adsorbed SiHCl3 on the Ni-terminated δ-phase Ni2Si(100) slab (lattice parameters b < a < c) with a preadsorbed Si coverage of 13.4 nm⁻², 1.05 nm² cell by rev-vdW-DF2 -> Cl–Si bond distance in the adsorbate 2.04 angstrom, Si–H bond distance in the adsorbate 1.48 angstrom